Task: estimate the DFT (r2SCAN) result for 2H-YCuO2 (P63/mmc) (+2.4% biaxial strain in the (10-10) plane, other dimensions held).
Answer: E(ε) − E(0) 16.58 meV per atom and mean in-plane stress σ∥ (positive = tensile) 7.136 GPa

Task: estimate the DFT (r2SCAN) result for Ti2CN (C2/m) (+3% uniaxial strain along [100]).
Answer: longest C–X distance (X = first-shell neighbor) 2.170 Å and ⟨ε⊥⟩ -0.569 %